Computed values

DFT-LDA run on LiInP2O7 in P21, Sn substituting for In, 1 in 4 finished: net spin moment of the cell = 1 μB, largest spin moment on one atom = 0.392 μB
DFT (PBEsol) run on ceria (CeO₂) in Fm3̄m, Nb(Ce) center, 1 of 8 replaced finished: net spin moment of the cell = 1 μB, largest spin moment on one atom = 0.155 μB
DFT (PBEsol) run on RbCrC₂O₆ in R3̄, neutral V(C) center, 40 atoms per supercell finished: net spin moment of the cell = 8 μB, largest spin moment on one atom = 2.516 μB
DFT-LDA run on SnSb₂Te₄ in R3̄m, Ti(Sn) center, 1 of 4 replaced (remark: doubtful: the moment doesn't fit the electron count, so bands are partly filled on this k-mesh) finished: net spin moment of the cell = 1.478 μB, largest spin moment on one atom = 0.928 μB
DFT-LDA run on tetradymite-type Sb₂SeTe₂ in R3̄m, Ti(Sb) center, 1 of 14 replaced (remark: doubtful: the moment doesn't fit the electron count, so bands are partly filled on this k-mesh) finished: net spin moment of the cell = 0.739 μB, largest spin moment on one atom = 0.489 μB
DFT (PBEsol) run on TiGeO4 in Pmmm, N substituting for O (next to 3 Ge), 12.5% N finished: net spin moment of the cell = 1 μB, largest spin moment on one atom = 0.666 μB
vdW-DF2 run on ordered InTe₀.₂₅Se₀.₃₇₅S₀.₃₇₅, neutral Se(In) center (site 7 of 8) in a sheet, 32 atoms per supercell finished: net spin moment of the cell = 1 μB, largest spin moment on one atom = 0.393 μB
HSE06 hybrid DFT run on PdNiCu in I4mm, neutral Cu(Ni) center, 27 atoms per supercell (remark: doubtful) finished: net spin moment of the cell = 8.022 μB
DFT-LDA run on ordered Ga₀.₇₅Al₀.₂₅P in I2₁2₁2₁, neutral V(P) center (next to 4 Ga), 32 atoms per supercell (remark: doubtful: the moment doesn't fit the electron count, so bands are partly filled on this k-mesh) finished: net spin moment of the cell = 0.705 μB, largest spin moment on one atom = 0.124 μB
HSE03 run on double perovskite Sr₂CoOsO₆ in I4/m, neutral Co(Os) center, 40 atoms per supercell finished: net spin moment of the cell = 23 μB, largest spin moment on one atom = 3.139 μB
DFT (PBEsol) run on Ag3PS4 in Pmn21, Mo substituting for P, 1 in 4 finished: net spin moment of the cell = 1 μB, largest spin moment on one atom = 0.529 μB
DFT-LDA run on SrSnO3 in P21/m, P substituting for O (site 2 of 3), 1 in 18 finished: net spin moment of the cell = 0.999 μB, largest spin moment on one atom = 0.287 μB